First-principles data

[HSE06 hybrid DFT] C8H6ClNO [P2_1/c, #14]: computed minimum direct band gap = 4.19 eV, computed band-gap energy (incl. SOC) = 4.19 eV